MnSn2Te4 (C2/m) by r2SCAN+rVV10 => rms atomic displacement of manganese per Cartesian direction at 298 K 0.137 Å, rms atomic displacement of tin per Cartesian direction at 298 K 0.135 Å, rms atomic displacement of tellurium per Cartesian direction at 298 K 0.123 Å
6H-zinc selenide, electron transport by HSE06 + spin-orbit coupling => Seebeck coefficient (1e+18 cm⁻³ doping, 900 K) -385 uV/K, Seebeck coefficient (1e+19 cm⁻³ doping, 900 K) -199 uV/K, Seebeck coefficient (1e+20 cm⁻³ doping, 900 K) -63 uV/K
AlB2-type CrB2 (P6/mmm) by r2SCAN => % change in a per 1% change in cell volume 0.25, Δc/c (%) per 1% ΔV/V 0.46
andalusite (Al2SiO5) by r2SCAN (remark: without LO-TO splitting) => maximum zone-center phonon frequency (no LO-TO splitting) 1115 cm^-1